## Bi₃SbS₂Te₃Se (Cm, no. 8)
optB88-vdW results
ΔE_mix vs. Cm Bi₃SbS₂Te₄ and Cm Bi₃SbS₂Se₄: 7.458 meV per atom